Computed values

When the interface of Ga0.875Al0.125N with Ga0.5Al0.5N (substrate: Al0.4375Ga0.5625N(0001)) is calculated with HSE06 + SOC, the CBO (Ga0.5Al0.5N relative to Ga0.875Al0.125N) is 0.434 eV, the computed band gap Eg of Ga0.875Al0.125N is 3.53 eV and the computed band gap Eg of Ga0.5Al0.5N is 4.29 eV. We ran HSE06 with r2SCAN's spin-orbit shift on a Bi2Te3/SnS2 heterobilayer and found that its computed band gap Eg of SnS2 is 2.46 eV.